Calculated properties

| formula | symmetry | functional | result |
|---|---|---|---|
| ordered W0.25Mo0.75S1.5Se0.5 | Cm, No. 8 | PET-OMat-S+D3(BJ) (machine-learned potential) | formation energy -0.91 eV per atom |
| As2 In6 P3 Sb1 | P1, No. 1 | HSE | computed band gap 0.47 eV |